Formula & Space group & Functional & Formation enthalpy [eV per atom] \\
\hline
tetragonal KLiS & P4/nmm, #129 & DFT-r2SCAN & -1.4 \\